First-principles data

formula	symmetry	theory	remark	result
ordered MgS0.25Te0.75	R3m	PBEsol	-	electron effective mass m* 0.22 m₀
YBi	Pm-3m	PBEsol	doubtful	Fermi-surface average of vF 3.424 10⁵ m/s